According to GGA-PBEsol, AuCo [P4/nmm, #129] has a volume of 13.8 Å³ per atom.